We ran transition-state theory on HSE06-D3(BJ)//r²SCAN+rVV10 on the reaction B(CH3)3(g) → B(CH3)2* + CH3* (dissociative adsorption; the two halves go to the two atoms of one dimer) at whichever two nearby dimer atoms give the lowest path (bare Si and bare Si) on (2×1) Si(001) at zero adsorbate coverage (2.36 nm² cell) (remark: r2SCAN+rVV10 missed its lab check on barriers) and found that its decadic logarithm of the rate of passage over the barrier (s⁻¹ per empty site) starting from gas at 1 Torr and 400 °C is 3.3, its decadic logarithm of the rate of passage over the barrier (s⁻¹ per empty site) starting from gas at 1 Torr and 600 °C is 2.6, its decadic logarithm of the rate of passage over the barrier (s⁻¹ per empty site) starting from gas at 1 Torr and 800 °C is 2.2, its decadic logarithm of the rate of passage over the barrier (s⁻¹ per empty site) starting from gas at 1 Torr and 1000 °C is 1.9, its log10 k for the surface reaction of the adsorbed reactant (k in s⁻¹, 400 °C) is 10.7 and its log10 k for the surface reaction of the adsorbed reactant (k in s⁻¹, 600 °C) is 11.0.
When migration of W along a Σ3 [1-10](112) symmetric tilt grain boundary in fcc-Ir is calculated with r2SCAN (remark: this method missed its lab check), the ΔE_sub of W relative to the most stable W state there is 0.00 eV and the energy of the W–vacancy complex on Ir sites above the most stable W configuration there is 1.44 eV.
We ran rev-vdW-DF2 on CCHCHCHC on Al/Co-terminated CoAl(110) with 13.2 preadsorbed Al atoms/nm² (0.91 nm² cell) and found that its nearest-neighbour C_ads–Al_surf distance is 1.97 Å, its r_max(C–C), adsorbate-internal bonds is 1.42 Å and its maximum C–H bond distance in the adsorbate is 1.10 Å.
When the complex formed by a substitutional fluorine impurity at the oxygen site and a substitutional titanium impurity at the magnesium site in MgO (#225) (charge +1, spin 1, about C4v symmetry, nucleus: O with 6 Mg at 2.08 to 2.15 Å, 3.62 Å from the atom with the most spin, mean of 4 alike) is calculated with PBEsol on HSE06 geometries, the a_iso(¹⁷O) is -0.33 MHz, the electron–nuclear dipolar coupling constant T for ¹⁷O (A∥ = A_iso + 2T) is -0.26 MHz, the electric quadrupole interaction constant eQV_zz/h of O-17 is 0.34 MHz and the Voronoi atomic spin population ρ is 0.002 electrons.
When the reaction Rh(C2H4)2(acac)* → Rh(CH3C(O)CHC(CH2)O)(C2H4)2* + H* on Rh(111) precovered with 15.9 Si per nm² (1.57 nm² cell, acac: acetylacetonate) is calculated with rev-vdW-DF2, the d_TS(C-H), breaking bond is 2.09 Å, the magnitude of the imaginary vibrational wavenumber at the saddle point, slab kept rigid is 61 cm⁻¹, the q_Bader(ads) at the TS is -0.64 e and the ZPE correction to the forward barrier is -0.17 eV.
We ran r2SCAN on a Ga atom (bonded to 4 O; 3.27 Å from the defect) at interstitial H (charge -1; as H on metal; nearest metals Ga at 1.6 Å, Ga at 2.7 Å, Zn at 3.0 Å, Zn at 3.0 Å and Ga at 3.1 Å) in gallium zinc oxide (amorphous, 2 Ga per 1 Zn) (remark: such values missed their lab check; a learned potential made the glass; usually not the lowest form at this charge) and found that its NQCC C_Q for Ga-71 is 13.1 MHz and its asymmetry parameter η of the electric field gradient tensor is 0.79.
When an O atom (bonded to 2 In and 1 Zn; 3.66 Å from the defect) at interstitial H (charge -1; as H on metal; nearest metals In at 1.9 Å, In at 1.9 Å, In at 3.1 Å, In at 3.3 Å and Zn at 3.4 Å) in indium zinc oxide (amorphous, 5 In per 1 Zn) is calculated with LAK on r²SCAN geometries (remark: such values missed their lab check; a learned potential made the glass; usually not the lowest form at this charge), the ¹⁷O QCC (C_Q) is 4.29 MHz.
When the complex formed by a substitutional calcium impurity at the hafnium site and a substitutional niobium impurity at the hafnium site in monoclinic HfO2 (#14) (charge -2, spin 1/2, about C1 symmetry, nucleus: O with 1 Hf at 1.98 Å, 1 Nb at 1.99 Å and 1 Ca at 2.33 Å, 1.99 Å from the atom with the most spin) is calculated with PBEsol on HSE06 geometries, the a_iso(¹⁷O) is 4.93 MHz, the electron–nuclear dipolar coupling constant T for ¹⁷O (A∥ = A_iso + 2T) is -4.72 MHz and the Voronoi atomic spin population ρ is 0.046 electrons.
When vacancy-mediated migration of titanium in N3Nb4 (#139) (on Nb's site, paired with a vacancy of Nb) is calculated with PBEsol on r²SCAN geometries (remark: the same calculation in r2SCAN missed its lab check), the activation energy of diffusion at a fixed vacancy concentration is 3.61 eV.
We ran rev-vdW-DF2 on an ordered monolayer of the sulfonic acid C10H5F17O3S (R-SO3H → RSO3* + ½ H2, R = 1H,1H,2H,2H-perfluorodecyl) on (0001) face of bare cobalt (3.81 molecules per nm², 2 per cell) (remark: not checked against measurements) and found that its ΔE_rxn per molecule (vs uncoated surface + gas, negative if favourable) is -2.00 eV, its grafting energy per unit area from the vapour onto the ungrafted surface (negative = favourable) is -7.6 eV/nm² and its substrate work function before coating is 5.23 eV.
We ran HISS on a substitutional phosphorus impurity at the oxygen site in beta-Ga2O3 (on the O site with 3 Ga neighbours at a mean 1.91 Å, net spin 1 μB at charge +2 and 0 μB at charge +1, in a metastable form at charge +1) (remark: one charge is never the lowest (negative U); such values missed their lab check) and found that its Franck–Condon energy E_FC in final charge state +2, from the ground-state geometry of initial charge state +1 is 1.30 eV, its Huang–Rhys factor S for relaxation in charge state +2 from the geometry of charge state +1 is 40, its effective vibrational energy ħΩ of the charge +2 state along the +2/+1 configuration coordinate is 27 meV, its Franck–Condon energy E_FC in final charge state +1, from the ground-state geometry of initial charge state +2 is 1.33 eV, its Huang–Rhys factor S for relaxation in charge state +1 from the geometry of charge state +2 is 38 and its effective vibrational energy ħΩ of the charge +1 state along the +2/+1 configuration coordinate is 30 meV.
When a substitutional tin impurity at the titanium site in RuTi (#221) is calculated with r2SCAN (remark: not checked against measurements), the heat of solution of tin (references: bulk Sn and bulk Ti) is 0.88 eV.